DFT results

* ordered ZnSe0.6Te0.4 (R3m): vdW-DF3-opt2 theoretical maximum gap around the Fermi energy 0.315 eV, theoretical ε(lowest unoccupied) − ε(highest occupied) 0.315 eV
* GaMnSi (I4/mmm), (101) slab, 8.7-Å-thick slab: r²SCAN+rVV10 (remark: doubtful) specific surface energy 1.6 J/m^2